## monoclinic InVO4 [C2/m], one indium and one vanadium atom with their lattice sites swapped, charge: 0
r2SCAN meta-GGA results
antisite pair formation energy (nearby sites): 2.85 eV